Simulation summary

Within r²SCAN, an In atom (bonded to 6 O; 3.57 Å from the defect) at interstitial H (charge -1; as H on metal; nearest metals Ga at 1.6 Å, In at 2.3 Å, In at 3.0 Å, Ga at 3.4 Å and In at 3.5 Å) in amorphous In-Ga mixed oxide with a molar In-to-Ga ratio of 3:1 (remark: such values missed their lab check, which had only other elements; a learned potential made the glass; usually not the lowest form at this charge; includes a lasting rearrangement of the glass) is found to have a ¹¹⁵In NMR quadrupolar coupling parameter C_Q of 190 MHz and an asymmetry ηQ of the quadrupole coupling tensor of 0.73.

The etch step (*O)SiCl3 + Cl2(g) → *OCl + SiCl4(g) (Cl2 breaking the last Si-O back bond; once the site has reacted with 2 HCl) on α-cristobalite SiO2(101) slab terminated with Cl at an areal density of 4.9 nm⁻² (1.63 nm² cell) was studied in transition-state theory on HSE06-D3(BJ)//r²SCAN+rVV10 (remark: r2SCAN+rVV10 missed its lab check on barriers; a lower path may exist), where its log10(r/s⁻¹) for barrier crossing per vacant site from the gas at 1 Torr and 25 °C equals -44.5, its log10(r/s⁻¹) for barrier crossing per vacant site from the gas at 1 Torr and 250 °C equals -24.5, its log10(r/s⁻¹) for barrier crossing per vacant site from the gas at 1 Torr and 600 °C equals -13.7, its log₁₀[k(25 °C)/s⁻¹] for reaction from the adsorbed complex equals -39.4, its log₁₀[k(250 °C)/s⁻¹] for reaction from the adsorbed complex equals -17.6 and its log₁₀[k(600 °C)/s⁻¹] for reaction from the adsorbed complex equals -6.0.

A Ga atom (bonded to 4 O; 3.54 Å from the defect) at an O vacancy (charge +2; the missing O was bonded to 2 Ga and 1 Zn; nearest metals Ga at 2.0 Å, Zn at 2.1 Å, Zn at 2.7 Å, Ga at 3.2 Å and Ga at 3.2 Å) in amorphous In-Ga-Zn-O (In:Ga:Zn = 2:3:1) was studied in LAK on r²SCAN geometries (remark: such values missed their lab check; a learned potential made the glass; includes a lasting rearrangement of the glass), where its C_Q(⁷¹Ga) equals 19.3 MHz.

Within HSE06-D3(BJ)//r²SCAN+rVV10, the etch step *HfBr + HBr(g) → *HfBr-Br + H (on 1 O) (HBr splitting its H-Br bond; once the site has reacted with 1 HBr) on adsorbate-free amorphous HfO2 (1.19 nm² cell) (remark: not checked against measurements; one patch of a glass that a learned potential made; other bonds change too) is found to have a ΔE of the same dissociation (separated reactants → most stable product found, not necessarily bonded as written) of -0.63 eV.

Within GGA-PBEsol, a single Mo adatom at a close-packed step of Pd(100) (remark: the same calculation in r2SCAN+rVV10 missed its lab check on barriers; the adatom is metastable, as it's lower once it enters or rearranges the surface; it may sink or react before it hops) is found to have a terrace migration energy for hopping, upper terrace of 1.709 eV, a diffusion barrier for hopping along the lower step edge of 1.036 eV, a step-descent barrier by hopping, from the upper step edge of 1.807 eV, an ES barrier for descent by hopping, E_saddle(step) − E_saddle(terrace) of 0.098 eV and a saddle-point energy for step descent by exchange relative to the terrace-diffusion saddle point of 0.098 eV.

Within r²SCAN+rVV10, one triplet O2 molecule in amorphous Al2O3 (at one cell's bottleneck, centred 1.63 Å from the nearest atom of the undisturbed glass, closest contact O to Al 2.02 Å, at the transition state) (remark: a learned potential made the glass; bonds of the glass change; the search can miss sites where the gas takes an electron or reacts; for the intact gas, which may also react with the glass; what the saddle joins is unconfirmed; the gas is partly an ion, which semilocal DFT favours; some of the gas's spin passes to the glass; the barrier is only a lower bound for its path; a lower path may be missing; the top is approximate, as no saddle converged) is found to have a net Bader charge on the molecule of -0.57 e, a spin moment on the molecule normalized to the free-molecule value of 0.74, a guest molecule bond length of 1.268 Å, a maximum displacement magnitude among the glass matrix atoms of 0.82 Å and a glass-network distortion energy ΔE_dist of 2.37 eV.

Within r²SCAN+rVV10 on rev-vdW-DF2 geometries, an ordered monolayer of the alkene C20H40 (C-H* + R-CH=CH2 → C-CH2CH2R*, R = octadecyl) on H-terminated (111) face of diamond, one H on every top C atom (4.56 molecules per nm², 1 per cell) (remark: not checked against measurements) is found to have a reaction energy per molecule relative to the uncoated surface and gas-phase molecules (negative = favorable) of -1.95 eV.

A Zn atom (bonded to 4 O at 1.92 to 2.04 Å) in amorphous In-Ga-Zn-O (In:Ga:Zn = 3:2:1) (defect-free, quenched sample 7) was studied in r²SCAN (remark: such values missed their lab check; a learned potential made the glass), where its nuclear quadrupole coupling constant C_Q of ⁶⁷Zn equals 24.8 MHz and its asymmetry ηQ of the quadrupole coupling tensor equals 0.85.

Within optB88-vdW//rev-vdW-DF2, the reaction Al(EtCp)(CH3)2* → Al(EtCp)(CH3)* + CH3* on Al-terminated NiAl(100) (remark: this method puts whole depositions too far uphill; an adsorbate's ring lies on the surface, and has nearly left its metal) is found to have a ΔrE for separately adsorbed species of -0.30 eV.

The reaction Sc(hfac)3* + 3 H* (on O) → Sc vacancy holding 3 H + Sc(hfac)3(g) at a top Sc atom (originally bonded to 5 O) on bare bixbyite Sc2O3(111) (1.67 nm² cell) was studied in r²SCAN+rVV10 (remark: not checked against measurements; a state may be metastable; crowded by its periodic images; the last uptake includes an O atom's return to its site), where its energy to desorb the etch product equals 5.04 eV.

perovskite SrZrO3 with 2 Sc for Zr and 1 O vacancy in 8 formula units (lowest arrangement found, stress-free, space group Pm) was studied in GGA-PBEsol (remark: not checked against measurements), where its lowest zone-centre optical mode frequency (39-atom cell, LO–TO splitting neglected) equals 57 cm^-1 and its highest optic-mode wavenumber at the Brillouin-zone centre (cell of 39 atoms, LO–TO splitting omitted) equals 774 cm^-1.

A Cl atom (bonded to 3 Ta of the surface) of the adsorbed product of the step SiH2Cl2 → SiH2Cl* + Cl* on pristine tantalum (110) substrate (coverage 0.81 per nm²) was studied in RPBE ΔSCF on r²SCAN+rVV10 geometries (remark: its lab check passed, but had no case like this; the product may have lower forms), where its Cl 2p3/2 core-level binding energy (CLBE, Fermi-level reference, aligned to one measured peak) equals 199.74 eV.

Within HISS, interstitial H near the Si(111)/Si3N4 interface (3.1 Å into the amorphous Si3N4 from interface 2, bonded to 2 Si at charge +1, bonded to 1 Si at charge -1) (remark: one site in one model; shallow levels aren't counted; includes a wider rearrangement of the stack) is found to have a thermodynamically stable charge state across the entire band gap of Si of 1 e.

Within DD-r²SCAN, the germanium–hafnium complex (Ge_{Si}–Hf_{Si}) in β-Si3N4 (net spin 1 μB at charge -1 and 0 μB at charge -2, in a metastable form at charge -2) (remark: one charge is never the lowest (negative U); such values missed their lab check) is found to have an optical ionization energy (vertical) for electron detrapping from charge -2 of 2.86 eV and a vertical optical emission energy, defect to valence band, charge -2 before capture of 4.09 eV.

Within r²SCAN, Pd dissolved interstitially in amorphous silicon nitride SiN:H with 20% H (charge 0, mean over cells) (remark: the glass is a bond-switching model) is found to have a Bader charge of Pd at the transition state of migration of -0.07 e, a total spin magnetic moment at the top of the migration barrier of 0.0 μ_B, a distance from Pd to its nearest atom at the transition state of migration of 1.90 Å and a host strain energy at the saddle point of the hop of 0.84 eV.

Within r²SCAN ΔSCF on r²SCAN+rVV10 geometries, an O atom (in HOZn; bonded to H and Zn, and to Ga of the surface; accepting an H bond from O) of the adsorbed product of the step O-ZnEt* + H2O → O-Zn(OH)* + C2H6 (earlier: ZnEt2 binds at O-H and loses Et as C2H6) on hydroxyl-covered β-Ga2O3(010) slab with 5.8 terminal and 5.8 bridging OH per nm² of surface (coverage 0.73 per nm²) (remark: its lab check passed, but had no case like this; the product may have lower forms) is found to have an O 1s core-level binding energy (CLBE, from the surface's pre-adsorption vacuum level, aligned to one measured peak) of 537.35 eV, a binding energy offset of the oxygen 1s photoemission peak from the substrate's own peak of 1.61 eV, an initial-state contribution to the O 1s core-level shift relative to the substrate peak of 0.67 eV and a core-hole screening contribution to the O 1s BE shift relative to the substrate signal of 0.94 eV.

Antimony at the nitrogen position (Sb_{N}) in wurtzite AlN (charge +1, spin 1/2, about C3v symmetry, nucleus: Al with 4 N at 1.88 to 1.90 Å, 3.56 Å from the atom with the most spin, mean of 6 alike) was studied in r²SCAN on HSE06 geometries (remark: the isotropic part lacks core polarization), where its ²⁷Al Fermi contact coupling A_iso equals -2.57 MHz and its axial part b of the aluminum-27 hyperfine interaction (A∥ = A_iso + 2b) equals 0.26 MHz.

the aqueous cleavage of the Si-Ge bond of Si(OH)-Ge at a corner of a ten-atom cage cut from silicon and capped with H, as on a (111) face, with Si elsewhere (a cluster model of SiGe) by HF (3 further explicit waters, etchant at 1 mol/L, associative path) was studied in r²SCAN-D4/SMD//B3LYP-D4 (remark: this method missed its lab check; no saddle was found, so a constrained structure stands in for it), where its free energy of the second transition state (Si–Ge bond breaking) relative to the isolated reactants at 25 °C equals 62.6 kJ/mol.

Within HSE06 on r²SCAN geometries, an O atom (neighbours Ga at 1.95 Å (which has 5 O), Ga at 2.01 Å (6 O), In at 2.07 Å (5 O), Ga at 2.26 Å (4 O); 2.57 Å from the defect) at interstitial H (charge -1; as H on metal; nearest metals Ga at 1.6 Å, In at 2.1 Å, Ga at 3.0 Å, Ga at 3.0 Å and Ga at 3.3 Å) in amorphous In-Ga mixed oxide with a molar In-to-Ga ratio of 1:5 (remark: such values missed their lab check; a learned potential made the glass; usually not the lowest form at this charge) is found to have a ¹⁷O NMR quadrupolar coupling parameter C_Q of 4.16 MHz and an asymmetry ηQ of the quadrupole coupling tensor of 0.85.

the reactant complex of the gas-phase ligand exchange TaH3Br2 + SiH4 → TaH4Br + SiH3Br (singlet) was studied in PW6B95-D3(BJ)//ωB97X-D3(BJ) (remark: not checked against measurements), where its enthalpy at 298 K with respect to the infinitely separated reactants equals -35.9 kJ/mol.

Tc on Si's site in diamond cubic Si (Fd-3m) (net spin 1 μB at charge 0 and 0 μB at charge -1) was studied in HISS (remark: such values missed their lab check), where its Franck–Condon shift dFC in charge state 0, from the geometry of charge state -1 equals 0.07 eV, its S (q = 0, from the q = -1 geometry) equals 1.9, its 1D effective phonon energy ħΩ, charge 0, 0/-1 CCD equals 38 meV, its Franck–Condon shift dFC in charge state -1, from the geometry of charge state 0 equals 0.07 eV, its S (q = -1, from the q = 0 geometry) equals 1.8 and its 1D effective phonon energy ħΩ, charge -1, 0/-1 CCD equals 39 meV.

The manganese–fluorine complex (Mn_{Ga}–F_{i}) in wurtzite GaN (P6_3mc) (charge 0, spin 3/2, about Cs symmetry, nucleus: Ga with 4 N at 1.94 to 1.98 Å, 3.22 Å from the atom with the most spin, mean of 2 alike) was studied in HSE06, where its nuclear quadrupole coupling constant (NQCC) of gallium-69 equals 8.40 MHz, its asymmetry of the EFG tensor equals 0.28, its ∫(ρ↑ − ρ↓) dV over the atom's Voronoi cell equals 0.007 electrons, its s contribution to the site's PAW-sphere spin magnetisation equals 0.003 electrons and its local p-channel spin population (PAW-sphere projection) equals 0.005 electrons.

Within rev-vdW-DF2, a bilayer of GaSe-type GaInSe2 (Se-Ga-In-Se from the bottom) in AbbA BccB stacking (sites lettered from the bottom, anions in capitals) (remark: not checked against measurements) is found to have a VB edge position relative to E_vac on the upper side of -5.954 eV and an EC − E_vac,top of -5.030 eV.

thermal ALD of TiSi2 on Si/Ti-terminated C54-TiSi2(131) (axes a < b < c) from Ti(CH3)2Cp2, then SiH2Cl2 (doses: 10 Pa for 2 s then 100 Pa for 10 s, with 5 s purges) was studied in a mean-field microkinetic model on rev-vdW-DF2 (worse than guessing on published processes) (remark: this model missed its lab check; the model has no sink for the precursor's carbon, so any that stays limits growth; saturation is unsure, as dense layers rebuild the surface; no growth of TiSi2, with solid SiC favoured; that may be false, as this functional puts deposition too far uphill), where its net growth per cycle (GPC) of Si at 100 °C equals 0.00 atoms/nm², its net growth per cycle (GPC) of Ti at 100 °C equals 0.00 atoms/nm², its net growth per cycle (GPC) of Si at 400 °C equals 0.00 atoms/nm² and its net growth per cycle (GPC) of Ti at 400 °C equals 0.00 atoms/nm².